r2SCAN+rVV10 gives PtS2 (platinum disulfide) (R-3m) an energy separation between the two highest valence bands of 0.49 eV. DFT (r2SCAN) predicts that YAuS2 (Pnma) has an energy separation between the two highest valence bands of 0.00 eV. DFT (r2SCAN) predicts that NaLuMo2O8 (I-4) has an energy separation between the two highest valence bands of 0.00 eV. r2SCAN+rVV10 gives PmHBr2 (R3m) an energy separation between the two highest valence bands of 0.99 eV.